First-principles data

DFT-HSE06 gives a (100)-oriented AlBaGaTe4 surface in P4/nbm (12.6 Å film) a computed band gap of 2.17 eV. HSEsol+SOC predicts that a (110)-oriented AgRuScZr surface in P4mm (4.5 Å film) has a computed band gap of 0.00 eV.